Computed values

B2Al5As4Sb3 (R3m) by N12 → elastic constant C44 38.55 GPa, Poisson's ratio (Hill average) 0.266, Vickers hardness (empirical estimate) 6.015 GPa, longitudinal speed of sound in a polycrystal 5.316 km/s, transverse speed of sound in a polycrystal 3.003 km/s, elastic Debye temperature 354.6 K